Sn2CdPbSe4 [P-1], point defect Sb_Pb, on 1 of 4 sublattice sites by PBEsol => substitution energy E_sub 1.1 eV
MgCa4Ba [P4/mmm], point defect Ag_Mg, on 1 of 4 sublattice sites by r²SCAN-L (remark: doubtful: it includes the strain energy of another functional's geometry) => substitution energy E_sub -0.3 eV
trigonal NbLiO3, point defect As_Nb, on 1 of 8 sublattice sites by r²SCAN+D3(BJ) (remark: doubtful: it includes the strain energy of another functional's geometry) => substitution energy E_sub 6.2 eV
AlIn6PAs6 [Imm2], point defect Si_As (site 3 of 3), on 1 of 12 sublattice sites by HSE06 (remark: doubtful: it includes the strain energy of another functional's geometry) => substitution energy E_sub 2.0 eV
Al2ZnY8 [P-1], point defect Lu_Y (next to 2 Al, 10 Y and 1 Zn), on 1 of 24 sublattice sites by PET-OMAD-S (machine-learned potential) => substitution energy E_sub 0.3 eV
Al7P5As2 [R3m], point defect Ge_As (site 1 of 2), on 1 of 8 sublattice sites by r2SCAN => substitution energy E_sub 2.1 eV
Sn3PdSr2 [Fmmm], point defect Pt_Pd, on 1 of 4 sublattice sites by rSCAN (remark: doubtful: it includes the strain energy of another functional's geometry) => substitution energy E_sub -0.3 eV
WSn3S4Se4 [R3m], P substituting for S (next to 3 Sn), 1 in 8 by TM (remark: doubtful: it includes the strain energy of another functional's geometry) => substitution energy E_sub 1.5 eV
ordered Hf0.75Ti0.25Al2 [R3m], point defect Zr_Hf (next to 12 Al, 1 Hf and 3 Ti), on 1 of 12 sublattice sites by PET-OMat-S (machine-learned potential) => substitution energy E_sub -0.3 eV
ordered CaSn0.5Ge0.5Se2 [P2/m], point defect Li_Ge, on 1 of 4 sublattice sites by SG4 (remark: doubtful: it includes the strain energy of another functional's geometry) => substitution energy E_sub -1.5 eV
ordered ScSe0.25S0.75 [Pm-3m], point defect Ti_Sc (next to 6 S), on 1 of 16 sublattice sites by mBEEF (remark: doubtful) => substitution energy E_sub 1.6 eV
In3Se4 [R-3m], point defect P_Se (3-fold site), on 1 of 16 sublattice sites by rVV10 => substitution energy E_sub 1.2 eV